DFT results

| Crystal | System | Theory | Remark | Result |
|---|---|---|---|---|
| single Mn atom adsorbed on Fe(100) | - | RPBE | functionals disagree on its spin | shortest interatomic distance to Fe at the top of the lowest hopping barrier 2.27 Å; perpendicular height at the transition state for the most favourable hop, referenced to the clean surface's highest atom 1.23 Å; net Bader charge at the saddle point of the lowest-energy hopping path 0.25 e; absolute value of the Hirshfeld-projected spin moment on the adatom, easiest-hop TS 4.06 Bohr magnetons |
| the reaction AlH(CH3)2I* → AlH(CH3)I* + CH3* on Al/Cu-terminated θ-CuAl2(101) | - | harmonic transition-state theory on optB88-vdW//rev-vdW-DF2 | the same calculation in rev-vdW-DF2 missed its lab check on barriers; a bond is so stretched that an adsorbate may be little more than its pieces; the surface itself rearranges; the barrier may be far too high, as the path may not begin at the reactant's lowest pose | log₁₀ of the forward rate constant k<sub>f</sub> (s⁻¹) at 200 °C 2.8; log₁₀ of the forward rate constant k<sub>f</sub> (s⁻¹) at 300 °C 4.4; log₁₀ of the forward rate constant k<sub>f</sub> (s⁻¹) at 400 °C 5.5 |
| diffusion of the pair of substitutional S and a vacancy on Sc sites along the Σ5 (310)[001] symmetric tilt grain boundary in L12 Al3Sc | - | r2SCAN | not checked against measurements; a lower path may exist | activation energy for migration along [001] 2.31 eV |
| (101)-oriented α-cristobalite SiO<sub>2</sub> with 4.9 single surface silanol groups per square nanometer | etch step (*CH2)(*O)2SiF + H(g) → (*CH2)(*O)SiHF + *O• (H• breaking the Si-O back bond, from the Si side; CH2 in place of one of the site's O neighbours), cell area 1.63 nm² | r2SCAN+rVV10 | not checked against measurements | E<sub>ads</sub> of the reactant (negative if bound) -0.09 eV; E<sub>rxn</sub> (product minus isolated reactants) 1.96 eV; E(product) − E(separated reactants) at the best site found 1.89 eV |